Calculated properties

Q: What does r2SCAN on HSE06 geometries give for a gold dopant on a gallium site in wurtzite GaN in P6$_3$mc, hexagonal (charge +1, spin 3/2, about C3v symmetry, nucleus: Ga with 4 N at 1.94 to 1.95 Å, 5.52 Å from the atom with the most spin, mean of 3 alike)?
A: The quadrupole coupling eQVzz/h of ⁶⁹Ga is 2.00 MHz and the net spin on the atom (in its Voronoi cell) is -0.001 electrons.